Calculated properties

Crystal  Symmetry  Theory  Result
MgCu₃Si₂  Immm, no. 71  r²SCAN  width of the hyperbolic frequency range 0.00 eV; mean interband ε″ (800–2500 nm) 39
RbCaVBr₆  P312, no. 149  r²SCAN+U+rVV10  mean atomic volume 35 Å^3/atom
Ag₂Mg(SeO₃)₂  C2/m, no. 12  r²SCAN  NN Se–O separation 1.67 Å; NN Mg–O separation 2.09 Å; NN Ag–O separation 2.50 Å
C₂H₈ClNS  P2₁/c, no. 14  r²SCAN+rVV10  avg. Bader charge (C) 0.12 e; avg. Bader charge (H) 0.22 e; avg. Bader charge (N) -1.16 e; avg. Bader charge (S) -0.08 e; avg. Bader charge (Cl) -0.76 e
B₄C  Cm, no. 8  r²SCAN  elastic constant C11 522 GPa; elastic constant C12 96.9 GPa; elastic constant C13 92.2 GPa; elastic constant C22 569 GPa; elastic constant C23 88.3 GPa; elastic constant C33 576 GPa
Pd₃Pt₂Au₄  C2/m, no. 12  r²SCAN  ωp 5.26 eV; root-mean-square Fermi velocity 4.96 ×10⁵ m/s; λ × ρ0 10.6 ×10⁻¹⁶ Ω m²; lowest plasma frequency ωp 4.55 eV; Drude plasma energy (maximum over directions) 5.74 eV; ρ0λ along the best axis 7.91 ×10⁻¹⁶ Ω m²
Hf₄FeCo₃  I4/mmm, no. 139  r²SCAN  interband imaginary permittivity ε″ at 0.5 eV 28; interband imaginary permittivity ε″ at 0.75 eV 14; interband imaginary permittivity ε″ at 1 eV 14; interband imaginary permittivity ε″ at 1.25 eV 14; interband imaginary permittivity ε″ at 1.5 eV 13; interband imaginary permittivity ε″ at 2 eV 15
SrMgPd₂Si₂  P3̄m1, no. 164  r²SCAN  width of the hyperbolic frequency range 0.73 eV; mean interband ε″ (800–2500 nm) 20
FeNi2Pt9  P4/mmm  r²SCAN  N_3d(EF) of Fe in states/(eV·Fe atom) 0.56; N_3d(EF) of Ni in states/(eV·Ni atom) 2.00; N_5d(EF) of Pt in states/(eV·Pt atom) 0.92
RbSrBr₃  R3̄, no. 148  r²SCAN+rVV10  computed bandgap energy 5.1 eV
Sr₃Mn₂GaO₉  P3̄m1, no. 164  r²SCAN+U  small-sphere absorption in water over the 400–700 nm range 8.8 μm²/μm³; small-sphere absorption in water over the 700–1350 nm range 2.1 μm²/μm³
YTeO4F  C2/m  r²SCAN  energy separation ΔE to the next valence band 0.00 eV
NaAgZn₂F₆  C2/c, no. 15  r²SCAN  effective mass of holes in a direction inclined at 21° to [101̄] 28 m0
ScHf3Ru4  Pmmm  r²SCAN  reflectance dip wavelength 460 nm; R_min at the reflectivity dip 44 %
Rb₃EuF₆  R3̄m, no. 166  r²SCAN shifted to the HSE06 gap  photon energy hν at the 1 per micron onset of direct absorption 5.33 eV; computed absorption threshold measured from the band-gap energy 0.04 eV; photon energy hν at the 10 per micron onset of direct absorption 8.40 eV; direct absorption coefficient at 589 nm 0.00 per μm; ideal solar cell efficiency for a 0.5 μm thick absorber with direct absorption only 0.0 %
Sc₄IrAl  F4̄3m, no. 216  r²SCAN  spin contribution to the total magnetic moment with SOC 0.00 μB per formula unit